Computed values

Within r2SCAN, Pd2IrFe (P4/mmm, tetragonal) is found to have a volume of 14.1 Å³/atom.
Within r2SCAN, Ca3RuCu2 (P21/m) is found to have a formation enthalpy of 0.00 eV/atom.